Computed values

- gas-phase conversion of W(CH₃O)₂Cl₃ to W(CH₃O)₃Cl₂ via protonolysis by CH₃OH with release of HCl: PW6B95-D3(BJ) on a saddle from the learned potential OrbMol-v2 (remark: not checked against measurements; DFT didn't confirm this saddle; strong spin-orbit coupling is left out) electronic energy of the doublet transition state relative to the separated reactants -7.8 kJ mol⁻¹
- gas-phase silylation MoCp2Cl2 + SiH4 → Mo(SiH3)Cp2Cl + HCl: PBE0-D3(BJ) on a saddle from the learned potential OrbMol-v2 (remark: not checked against measurements; DFT didn't confirm this saddle) relative electronic energy ΔE of the singlet TS (separated reactants as zero) 141.6 kJ mol⁻¹
- gas-phase abstraction from Si(OCH₃)₄ by atomic fluorine to form Si(OCH₂)(OCH₃)₃ and HF: ωB97M-V on a saddle from the learned potential OrbMol-v2 (remark: not checked against measurements; DFT didn't confirm this saddle) electronic energy of the doublet transition state relative to the separated reactants -5.4 kJ mol⁻¹
- gas-phase reaction MoH2Cp2 + cyclo[NHSiH2NHSiH2] → MoH(NHSiH2NHSiH3)Cp2, second reactant: a molecular model of a silazane ring of two Si; surface modeled: silicon nitride: r2SCAN-D4 on a saddle from the learned potential OrbMol-v2 (remark: not checked against measurements; DFT didn't confirm this saddle; a structure keeps a stray imaginary mode) relative electronic energy ΔE of the singlet TS (separated reactants as zero) 142.6 kJ mol⁻¹
- gas-phase oxidative addition of HCl to Mo(CH₂CHCHCH₂)₂ to form MoH(CH₂CHCHCH₂)₂Cl: r2SCAN-D4 on a saddle from the learned potential OrbMol-v2 (remark: not checked against measurements; DFT didn't confirm this saddle) E(TS) − E(separated reactants), triplet path -3.9 kJ mol⁻¹
- gas-phase reaction Ru(C2H5)Cp(CO)2 + SiF(OH)(OSiH3)2 → Ru(OSiF(OSiH3)2)Cp(CO)2 + C2H6, second reactant: a molecular model of a silanol beside a fluoride; surface modeled: silica: r2SCAN-D4 on a saddle from the learned potential OrbMol-v2 (remark: not checked against measurements; DFT didn't confirm this saddle) electronic energy of the transition state for step 2 of 2 on the singlet pathway relative to the separated reactants 113.8 kJ mol⁻¹
- gas-phase oxidative addition NbHCp2 + CH3OH → NbH2(CH3O)Cp2: PW6B95-D3(BJ) on a saddle from the learned potential OrbMol-v2 (remark: not checked against measurements; DFT didn't confirm this saddle) E(TS) − E(separated reactants), triplet path 204.9 kJ mol⁻¹
- gas-phase oxidative addition of CH₃OH to CoCl₂ to form CoH(CH₃O)Cl₂: PW6B95-D3(BJ) on a saddle from the learned potential OrbMol-v2 (remark: not checked against measurements; DFT didn't confirm this saddle) transition-state electronic energy relative to the separated reactants (quartet path) 220.3 kJ/mol